Calculated properties

When substitutional P on the C site in ditungsten carbide (W$_2$C) [Pbcn] (doped with 12.5% phosphorus) is calculated with HSE06, the density of states within about 0.4 eV of the Fermi level is 0.402 states/eV per atom. When Ni$_4$NbTi$_3$ [I4mm] is calculated with PBEsol, the density of states within about 0.4 eV of the Fermi level is 0.943 states/eV per atom, the shear modulus (Hill average) is 62.06 GPa, the Young's modulus (Hill average) is 166.4 GPa, the highest zone-centre vibration of the computed cell is 283.3 cm⁻¹, the energy of mixing from TiNi and NbNi in the P4/nmm structure is -25.26 meV/atom and the Poisson's ratio (Hill average) is 0.341. When Al$_4$Fe$_7$Ge$_6$ [Im-3m] is calculated with PBEsol, the density of states within about 0.4 eV of the Fermi level is 0.602 states/eV per atom, the spin polarisation near the Fermi level is -63.35 % and the largest spin moment on one atom is 1.604 μB. We ran r2SCAN+D4 on GaAl2C [P63/mmc] and found that its density of states within about 0.4 eV of the Fermi level is 0.224 states/eV per atom. We ran PBEsol on a neutral vacancy on the Sr sublattice (site 1 of 3) in ordered Ba$_{0.5}$Sr$_{2.5}$Mg$_2$ [P4/mmm] (supercell size: 40 atoms) and found that its density of states within about 0.4 eV of the Fermi level is 1.084 states/eV per atom. We ran TM on Fe$_4$HfMg [F-43m] and found that its density of states within about 0.4 eV of the Fermi level is 0.842 states/eV per atom, its spin polarisation near the Fermi level is -8.29 % and its largest spin moment on one atom is 1.705 μB. When a neutral W vacancy (next to 1 Nb and 7 Ta) in Ta5NbW6 [Immm] (24-atom cell) is calculated with r2SCAN+SOC, the density of states within about 0.4 eV of the Fermi level is 0.851 states/eV per atom. When PbAgNa$_2$Cl$_6$ [R3] is calculated with PBEsol, the density of states within about 0.4 eV of the Fermi level is 0.276 states/eV per atom. When Ga substituting for Pt (next to 6 Se) in Sn2Pt2S3Se5 [P3m1] (1 in 6) is calculated with HSE06, the density of states within about 0.4 eV of the Fermi level is 0.130 states/eV per atom. When CoCr$_6$Mn$_2$ [Immm] is calculated with PBEsol, the density of states within about 0.4 eV of the Fermi level is 1.256 states/eV per atom, the spin polarisation near the Fermi level is 4.54 % and the largest spin moment on one atom is 1.400 μB. When Al$_3$CoRu$_2$ [P4/nmm] is calculated with PBEsol, the density of states within about 0.4 eV of the Fermi level is 0.682 states/eV per atom. When substitutional Pb in body-centered cubic vanadium (1 in every 54 substituted) is calculated with r2SCAN+rVV10, the density of states within about 0.4 eV of the Fermi level is 1.442 states/eV per atom. When NbTa$_3$TiC$_4$ [Cm] is calculated with PBEsol, the density of states within about 0.4 eV of the Fermi level is 0.413 states/eV per atom and the energy of mixing from TiNb4C4 and TiTa4C4 in the I4/m structure is -1.657 meV/atom. When Bi$_3$Ca$_5$ [P6$_3$/mcm] is calculated with TASK, the density of states within about 0.4 eV of the Fermi level is 0.220 states/eV per atom. We ran HISS on a neutral vacancy on the Sn sublattice in SnCu$_3$ [I4/mmm] (supercell size: 32 atoms) (remark: doubtful) and found that its density of states within about 0.4 eV of the Fermi level is 0.162 states/eV per atom. We ran LDA on substitutional Se on the O site in InY$_3$O [P6$_3$/mmc] (1 in every 6 substituted) and found that its density of states within about 0.4 eV of the Fermi level is 0.852 states/eV per atom.